When InTiF₄ (#15) is calculated with r2SCAN+U, the B/G is 1.58, the speed of sound (longitudinal) is 3.69 km s⁻¹, the shear-wave speed cs is 2.16 km s⁻¹, the Debye-averaged speed of sound is 2.40 km s⁻¹, the Debye temperature is 288 K and the κ_min is 0.73 W/m-K.
We ran r2SCAN on UGeTe (#139) and found that its principal component of the electric field gradient at the germanium site is -23.9 ×10²¹ V/m², its electric field gradient asymmetry η at the germanium nucleus is 0.69, its size of the Ge NMR quadrupolar coupling CQ is 113 MHz, its highest zero-field quadrupole resonance frequency of the Ge nuclei is 18.2 MHz, its principal component of the electric field gradient at the tellurium site is 0.77 ×10²¹ V/m² and its electric field gradient asymmetry η at the tellurium nucleus is 0.00.
We ran r2SCAN on LaCo₂Al (#194) and found that its size of the Co NMR quadrupolar coupling CQ is 65.8 MHz, its highest zero-field quadrupole resonance frequency of the Co nuclei is 14.1 MHz, its principal component of the electric field gradient at the aluminum site is 4.52 ×10²¹ V/m², its electric field gradient asymmetry η at the aluminum nucleus is 0.00, its size of the Al NMR quadrupolar coupling CQ is 16.0 MHz and its highest zero-field quadrupole resonance frequency of the Al nuclei is 4.80 MHz.
When Na₅Dy₄Si₄O₁₆F (#82) is calculated with r2SCAN, the minimum silicon–oxygen bond distance d_min is 1.62 Å, the minimum dysprosium–oxygen bond distance d_min is 2.26 Å, the minimum sodium–oxygen bond distance d_min is 2.33 Å and the minimum dysprosium–fluorine bond distance d_min is 2.49 Å.
We ran r2SCAN+U+rVV10 shifted to the HSE06 gap on CsTl2VCl6 (R-3) and found that its direct absorption onset at α = 1 μm⁻¹ is 3.65 eV, its calculated onset–gap separation (E_onset − E_gap) is 0.80 eV, its direct absorption onset at α = 10 μm⁻¹ is 3.79 eV, its coefficient of direct absorption for 589 nm light is 0.00 per μm and its ideal solar cell efficiency for a 0.5 μm thick absorber with direct absorption only is 1.6 %.
When Zr2Co2Al (Immm) is calculated with r2SCAN, the stiffness coefficient c11 is 220 GPa, the stiffness coefficient c12 is 98.2 GPa, the stiffness coefficient c13 is 129 GPa, the stiffness coefficient c22 is 258 GPa, the stiffness coefficient c23 is 61.3 GPa and the stiffness coefficient c33 is 213 GPa.
When Sc₆Rh₂Al (#71) is calculated with r2SCAN, the Im ε_inter at ħω = 3 eV is 11 and the Im ε_inter at ħω = 5 eV is 7.5.
When Gd2Pt (Pnma) is calculated with r2SCAN, the minimum gadolinium–platinum bond distance d_min is 2.85 Å.
We ran r2SCAN on La2PtAu (P21/m) and found that its Im ε_inter at ħω = 0.5 eV is 46, its Im ε_inter at ħω = 0.75 eV is 29, its Im ε_inter at ħω = 1 eV is 21, its Im ε_inter at ħω = 1.25 eV is 19, its Im ε_inter at ħω = 1.5 eV is 16 and its Im ε_inter at ħω = 2 eV is 9.7.
When C2H8N4O4Se (P-1) is calculated with r2SCAN+rVV10, the n-type DOS effective mass is 4.9 m_e, the Nc at 300 K is 2.7e+20 per cm³, the energy distance from the lowest conduction band to the next is 0.09 eV, the effective mass (holes) is 3.6 m_e, the mh* (DOS) is 5.3 m_e and the effective density of states in the valence band at 300 K is 3e+20 per cm³.
When Ca2AuAl (P21/m) is calculated with r2SCAN, the calculated E_gap is 0.00 eV.
When C₆HN₂OS₄ (#43) is calculated with r2SCAN+rVV10, the magnetic polarization J is 0.062 T and the DOS spin polarization at EF is 99 %.